Crystal & System & Functional & Remark & Result \\
\hline
amorphous In-Ga-Zn oxide (In:Ga:Zn = 1:4:1) & Zn atom (neighbours O at 1.94, 2.01 and 2.03 Å; H at 1.62 Å; nearest metal Ga at 2.92 Å; 1.57 Å from the defect) at an O vacancy holding one H (charge +1; as H on metal; the missing O was bonded to 2 Ga and 1 Zn; nearest metals Zn at 1.6 Å, Ga at 1.7 Å, Ga at 3.1 Å, Ga at 3.1 Å and Ga at 3.3 Å) & HSE06 on r²SCAN geometries & such values missed their lab check; a learned potential made the glass & nuclear quadrupole coupling constant C_Q of ⁶⁷Zn 20.3 MHz; ηQ 0.41 \\
amorphous In-Zn oxide (In:Zn = 1:3) & Zn atom (neighbours O at 1.86, 1.94, 1.97 and 2.06 Å; nearest metal In at 2.96 Å; 2.44 Å from the defect) at interstitial H (charge +1; as a hydroxyl; nearest metals Zn at 2.4 Å, Zn at 2.4 Å, Zn at 2.6 Å, Zn at 2.6 Å and In at 2.6 Å) & LAK on r²SCAN geometries & such values missed their lab check; a learned potential made the glass & nuclear quadrupole coupling constant C_Q of ⁶⁷Zn 25.3 MHz; ηQ 0.67 \\
amorphous indium gallium zinc oxide with an atomic ratio of In:Ga:Zn = 2:1:3 & Zn atom (bonded to 4 O; to 5 O without the defect; 3.86 Å from the defect) at an O vacancy holding one H (charge -1; as H on metal; the missing O was bonded to 3 In and 1 Zn; nearest metals In at 2.0 Å, In at 2.1 Å, Zn at 2.4 Å, Zn at 3.2 Å and Zn at 3.2 Å) & LAK on r²SCAN geometries & such values missed their lab check; a learned potential made the glass; it may ionize in a larger cell; metals trap two of the electrons, and in HSE06 such forms are almost never as stable as charge +1; includes a lasting rearrangement of the glass & nuclear quadrupole coupling constant C_Q of ⁶⁷Zn 14.9 MHz \\
a-Ga-Zn-O (cation ratio Ga:Zn = 1:1) & Zn atom (bonded to 4 O; 3.20 Å from the defect) at an O vacancy with one H 2.2 Å away (charge -1; as H on metal; the missing O was bonded to 2 Ga and 2 Zn; the metals nearest to the vacant site are Ga at 1.4 Å, Ga at 1.6 Å, Zn at 2.1 Å, Zn at 2.6 Å and Zn at 2.7 Å) & LAK on r²SCAN geometries & such values missed their lab check; a learned potential made the glass; metals trap two of the electrons & nuclear quadrupole coupling constant C_Q of ⁶⁷Zn -12.7 MHz \\
a-In-Zn-O (cation ratio In:Zn = 1:2) & Zn atom (bonded to 4 O; to 5 O without the defect; 3.26 Å from the defect) at interstitial H (charge +1; as a hydroxyl; nearest metals Zn at 2.3 Å, Zn at 2.5 Å, Zn at 2.5 Å, In at 2.6 Å and Zn at 2.7 Å) & r2SCAN & such values missed their lab check; a learned potential made the glass & nuclear quadrupole coupling constant C_Q of ⁶⁷Zn 22.1 MHz; ηQ 0.20 \\
amorphous indium gallium zinc oxide with an atomic ratio of In:Ga:Zn = 1:3:6 & Zn atom (bonded to 4 O; 3.60 Å from the defect) at interstitial H (charge -1; as H on metal; nearest metals Zn at 1.6 Å, Zn at 1.9 Å, Zn at 2.7 Å, Ga at 2.9 Å and Zn at 3.3 Å) & HSE06 on r²SCAN geometries & such values missed their lab check; a learned potential made the glass; usually not the lowest form at this charge; includes a lasting rearrangement of the glass & nuclear quadrupole coupling constant C_Q of ⁶⁷Zn 28.0 MHz \\
a-In-Zn-O (cation ratio In:Zn = 2:1) & Zn atom (bonded to 5 O at 1.96 to 2.19 Å), defect-free, melt-quenched sample 4 & r2SCAN & such values missed their lab check; a learned potential made the glass & nuclear quadrupole coupling constant C_Q of ⁶⁷Zn -18.2 MHz; ηQ 0.88 \\
a-Ga-Zn-O (cation ratio Ga:Zn = 1:5) & Zn atom (bonded to 3 O; to 4 O without the defect; 1.78 Å from the defect) at an O vacancy (charge 0; the missing O was bonded to 1 Ga and 2 Zn; nearest metals Ga at 1.5 Å, Zn at 1.5 Å, Zn at 1.8 Å, Ga at 3.1 Å and Zn at 3.2 Å) & LAK on r²SCAN geometries & such values missed their lab check; a learned potential made the glass & nuclear quadrupole coupling constant C_Q of ⁶⁷Zn 17.7 MHz \\
amorphous indium gallium zinc oxide with an atomic ratio of In:Ga:Zn = 5:1:6 & Zn atom (bonded to 4 O at 1.92 to 2.12 Å), defect-free, melt-quenched sample 6 & HSE06 on r²SCAN geometries & such values missed their lab check; a learned potential made the glass & nuclear quadrupole coupling constant C_Q of ⁶⁷Zn 40.3 MHz \\
a-In-Zn-O (cation ratio In:Zn = 1:5) & Zn atom (bonded to 4 O; 2.72 Å from the defect) at an O vacancy holding two H (charge +2; as one H on metal and a hydroxyl; the missing O was bonded to 4 Zn; nearest metals Zn at 1.9 Å, Zn at 2.0 Å, Zn at 2.2 Å, Zn at 2.4 Å and Zn at 2.7 Å) & HSE06 on r²SCAN geometries & such values missed their lab check; a learned potential made the glass & nuclear quadrupole coupling constant C_Q of ⁶⁷Zn 9.7 MHz \\
amorphous indium gallium zinc oxide with an atomic ratio of In:Ga:Zn = 3:2:1 & Zn atom (bonded to 4 O; 3.76 Å from the defect) at interstitial H (charge -1; as H on metal; nearest metals In at 1.8 Å, In at 1.9 Å, Zn at 3.0 Å, In at 3.2 Å and Ga at 3.2 Å) & LAK on r²SCAN geometries & such values missed their lab check; a learned potential made the glass; usually not the lowest form at this charge; includes a lasting rearrangement of the glass & nuclear quadrupole coupling constant C_Q of ⁶⁷Zn 44.1 MHz \\
a-Ga-Zn-O (cation ratio Ga:Zn = 1:2) & Zn atom (with a share of the trapped electrons; neighbours O at 1.93, 1.98 and 1.99 Å; nearest metal Ga at 2.47 Å; 1.51 Å from the defect) at an O vacancy (charge 0; the missing O was bonded to 1 Ga and 2 Zn; nearest metals Ga at 1.5 Å, Zn at 1.5 Å, Zn at 2.1 Å, Ga at 3.2 Å and Zn at 3.4 Å) & HSE06 on r²SCAN geometries & such values missed their lab check; a learned potential made the glass & nuclear quadrupole coupling constant C_Q of ⁶⁷Zn 10.3 MHz; ηQ 0.28 \\
amorphous indium gallium zinc oxide with an atomic ratio of In:Ga:Zn = 2:3:1 & Zn atom (bonded to 4 O; 3.66 Å from the defect) at an O vacancy (charge +2; the missing O was bonded to 2 In and 1 Ga; nearest metals In at 1.7 Å, Ga at 2.1 Å, In at 2.5 Å, Ga at 2.8 Å and Zn at 3.0 Å) & r2SCAN & such values missed their lab check; a learned potential made the glass; includes a lasting rearrangement of the glass & nuclear quadrupole coupling constant C_Q of ⁶⁷Zn 7.8 MHz; ηQ 0.72 \\
amorphous indium gallium zinc oxide with an atomic ratio of In:Ga:Zn = 1:1:4 & Zn atom (bonded to 4 O; 2.85 Å from the defect) at an O vacancy (charge 0; the missing O was bonded to 1 In and 2 Zn; nearest metals Zn at 1.6 Å, Zn at 1.7 Å, In at 1.8 Å, Zn at 2.8 Å and In at 3.0 Å) & LAK on r²SCAN geometries & such values missed their lab check; a learned potential made the glass & nuclear quadrupole coupling constant C_Q of ⁶⁷Zn -15.4 MHz \\